Computed values

one Sb atom replacing an Si atom in the topmost plane of the tetragonal MoSi2(110) surface terminated by both Mo and Si, Sb shifts off the site during geometry optimization by rev-vdW-DF2 (remark: this method missed its lab check on pure metals) -> substitution energy (Sb taken from gaseous SbH3 minus 3/2 H2, Si returned to solid Si) -1.64 eV, segregation energy (from the like site 4.5 Å deep, negative if this site is favored) -2.24 eV
H_Si in the outermost plane of the mixed Si/Ti-terminated C54-TiSi2(131) surface, axes a < b < c, H sits at the side of the vacancy, whose formation is included by rev-vdW-DF2 (remark: this method missed its lab check on pure metals) -> substitution energy (H taken from gaseous ½ H2, Si returned to solid Si) 0.38 eV, segregation energy (from the like site 4.6 Å deep, negative if this site is favored) -1.77 eV
Sb substituting for one Si atom at a depth of 5.1 Å in Si/Ti-terminated Ti5Si3(0001) by BEEF-vdW on rescaled rev-vdW-DF2 geometries (remark: the same calculation in rev-vdW-DF2 missed its lab check on pure metals) -> substitution energy (Sb taken from gaseous SbH3 minus 3/2 H2, Si returned to solid Si) -0.20 eV
Hf substituting for one Si atom at a depth of 3.4 Å in Si/Ti-terminated TiSi(210), axes b < c < a by r²SCAN+rVV10 on rescaled rev-vdW-DF2 geometries (remark: the same calculation in rev-vdW-DF2 missed its lab check on pure metals) -> substitution energy (Hf taken from solid Hf, Si returned to solid Si) 3.95 eV, segregation energy (from the like site 5.0 Å deep, negative if this site is favored) 0.25 eV
Sc_Pd defect 4.5 Å below the Pd(111) surface by RPBE on rescaled rev-vdW-DF2 geometries (remark: the same calculation in rev-vdW-DF2 missed its lab check on pure metals) -> substitution energy (Sc taken from solid Sc, Pd returned to solid Pd) -3.66 eV
hydrogen incorporated at one Sc lattice site 4.8 Å beneath the ScSi(010) surface (Sc-terminated), axes c < a < b, H sits at the side of the vacancy, whose formation is included by rev-vdW-DF2 (remark: this method missed its lab check on pure metals) -> substitution energy (H taken from gaseous ½ H2, Sc returned to solid Sc) 3.09 eV
Y_W substitutional defect in amorphous W4N, mean across local environments, one per site by PBEsol on r²SCAN geometries (remark: not checked against measurements; a learned potential made the glass) -> substitution energy (against bulk Y and bulk W) 1.23 eV
Au on W's site in amorphous W64B20N16, mean over sites by PBEsol on r²SCAN geometries (remark: not checked against measurements; a learned potential made the glass) -> substitution energy (against bulk Au and bulk W) 1.68 eV
Sc_Ir defect 3.8 Å below the Ir(100) surface by RPBE on rescaled rev-vdW-DF2 geometries (remark: the same calculation in rev-vdW-DF2 missed its lab check on pure metals; the real surface reconstructs, unlike this one) -> substitution energy (Sc taken from solid Sc, Ir returned to solid Ir) -1.78 eV
Ir in place of one Ru atom 0.7 Å below the Ru(10-10) surface by BEEF-vdW on rescaled rev-vdW-DF2 geometries (remark: the same calculation in rev-vdW-DF2 missed its lab check on pure metals) -> substitution energy (Ir taken from solid Ir, Ru returned to solid Ru) -0.29 eV, segregation energy (from the like site 4.6 Å deep, negative if this site is favored) -0.06 eV
substitutional Pd at the Mo site 4.1 Å below the Si-terminated Mo3Si(110) surface by RPBE on rescaled rev-vdW-DF2 geometries (remark: the same calculation in rev-vdW-DF2 missed its lab check on pure metals) -> substitution energy (Pd taken from solid Pd, Mo returned to solid Mo) 1.27 eV
Mn_Cu defect 1.8 Å below the Cu(100) surface by RPBE on rescaled rev-vdW-DF2 geometries (remark: the same calculation in rev-vdW-DF2 missed its lab check on pure metals) -> substitution energy (Mn taken from a free Mn atom, Cu returned to solid Cu) -3.01 eV, segregation energy (from the like site 5.4 Å deep, negative if this site is favored) -0.05 eV
Si_Ta substitutional defect in amorphous Ta39Al14N47, mean across local environments, one per site by PBEsol on r²SCAN geometries (remark: not checked against measurements; a learned potential made the glass) -> substitution energy (against bulk Si and bulk Ta) 1.87 eV
scandium incorporated at one Al lattice site 1.1 Å beneath the Al3Ti(110) surface (Al-terminated) by rev-vdW-DF2 (remark: this method missed its lab check on pure metals) -> substitution energy (Sc taken from solid Sc, Al returned to solid Al) 0.41 eV, segregation energy (from the like site 4.0 Å deep, negative if this site is favored) -0.10 eV
fluorine incorporated at one Al lattice site 2.9 Å beneath the NiAl(100) surface (Al-terminated), F shifts off the site during geometry optimization by RPBE on rescaled rev-vdW-DF2 geometries (remark: the same calculation in rev-vdW-DF2 missed its lab check on pure metals; the clean slab may be magnetic) -> substitution energy (F taken from gaseous HF minus ½ H2, Al returned to solid Al) 2.84 eV
Mg in place of one Mo atom 2.5 Å below the Mo(111) surface by r²SCAN+rVV10 on rescaled rev-vdW-DF2 geometries (remark: the same calculation in rev-vdW-DF2 missed its lab check on pure metals) -> substitution energy (Mg taken from solid Mg, Mo returned to solid Mo) 1.37 eV, segregation energy (from the like site 5.2 Å deep, negative if this site is favored) -0.04 eV
Sb_W substitutional defect in amorphous W64B20N16, mean across local environments, one per site by DFT-r2SCAN (remark: not checked against measurements; a learned potential made the glass) -> substitution energy (against bulk Sb and bulk W) 2.86 eV
Nb in place of one Pt atom in the top plane of the Pt(111) surface by RPBE on rescaled rev-vdW-DF2 geometries (remark: the same calculation in rev-vdW-DF2 missed its lab check on pure metals) -> substitution energy (Nb taken from solid Nb, Pt returned to solid Pt) -2.32 eV, segregation energy (from the like site 4.6 Å deep, negative if this site is favored) 1.02 eV
Zr_Ta substitutional defect in amorphous Ta40W35Si25, mean across local environments, one per site by DFT-r2SCAN (remark: not checked against measurements; a learned potential made the glass; only 2 sites gave a value) -> substitution energy (against bulk Zr and bulk Ta) 0.03 eV
Pt_W substitutional defect in amorphous W2C, mean across local environments, one per site by RPBE on r²SCAN geometries (remark: not checked against measurements; a learned potential made the glass) -> substitution energy (against bulk Pt and bulk W) 0.35 eV
Br in place of one N atom 4.8 Å below the N-terminated ε-TaN(10-11) surface by BEEF-vdW on rescaled rev-vdW-DF2 geometries (remark: the same calculation in rev-vdW-DF2 missed its lab check on pure metals) -> substitution energy (Br taken from gaseous HBr minus ½ H2, N returned to gaseous NH3 minus 3/2 H2) 7.64 eV
scandium incorporated at one Si lattice site 4.1 Å beneath the NbSi2(10-12) surface (Si-terminated) by BEEF-vdW on rescaled rev-vdW-DF2 geometries (remark: the same calculation in rev-vdW-DF2 missed its lab check on pure metals) -> substitution energy (Sc taken from solid Sc, Si returned to solid Si) 1.30 eV
H_Al defect 2.4 Å below the Al(111) surface, H displaced to one side of the vacant site, energy includes forming the vacancy by r²SCAN+rVV10 on rescaled rev-vdW-DF2 geometries (remark: the same calculation in rev-vdW-DF2 missed its lab check on pure metals) -> substitution energy (H taken from gaseous ½ H2, Al returned to solid Al) 1.18 eV, segregation energy (from the like site 4.7 Å deep, negative if this site is favored) 0.07 eV
V on Ta's site in amorphous Ta50N32O18, mean over sites by DFT-r2SCAN (remark: not checked against measurements; a learned potential made the glass) -> substitution energy (against bulk V and bulk Ta) -0.41 eV
amorphous Ta50C25N25 with one Ta atom replaced by V, mean across local environments, one per site by RPBE on r²SCAN geometries (remark: not checked against measurements; a learned potential made the glass) -> substitution energy (against bulk V and bulk Ta) 0.11 eV
substitutional H at the Zr site 1.1 Å below the Si-terminated ZrSi2(021) surface, axes c < a < b, H sits at the side of the vacancy, whose formation is included by BEEF-vdW on rescaled rev-vdW-DF2 geometries (remark: the same calculation in rev-vdW-DF2 missed its lab check on pure metals; metastable, as the impurity lies lower away from the site) -> substitution energy (H taken from gaseous ½ H2, Zr returned to solid Zr) 4.08 eV, segregation energy (from the like site 4.6 Å deep, negative if this site is favored) -0.57 eV
iridium incorporated at one Si lattice site 4.5 Å beneath the IrSi(011) surface (Si-terminated), lattice constants ordered b < a < c by r²SCAN+rVV10 on rescaled rev-vdW-DF2 geometries (remark: the same calculation in rev-vdW-DF2 missed its lab check on pure metals; a whole plane shifted sideways, so it may depend on the slab's size) -> substitution energy (Ir taken from solid Ir, Si returned to solid Si) 3.37 eV
Zn on W's site in amorphous Ni55W45, mean over sites by DFT-r2SCAN (remark: not checked against measurements; a learned potential made the glass; only 1 site gave a value) -> substitution energy (against bulk Zn and bulk W) 0.35 eV